Compound & Symmetry & Functional & Result \\
\hline
InBO$_2$ & #1 & r2SCAN & crystallographic density D$_x$ 4.14 g/cm³; atomization energy per atom 5.46 eV atom⁻¹ \\
Fe$_7$Ga & #139 & r2SCAN & crystallographic density D$_x$ 8.07 g/cm³; energy above the convex hull of competing phases 3 meV per atom; atomization energy per atom 4.50 eV atom⁻¹; density of states at the Fermi energy 0.52 per eV per atom \\
Te2Se & C2 & r2SCAN+rVV10 & crystallographic density D$_x$ 5.90 g/cm³; energy above the convex hull of competing phases -9 meV per atom; atomization energy per atom 2.59 eV atom⁻¹ \\
PbSe$_2$ & #205 & r2SCAN+rVV10 & crystallographic density D$_x$ 6.56 g/cm³; energy above the convex hull of competing phases 67 meV per atom; atomization energy per atom 3.21 eV atom⁻¹ \\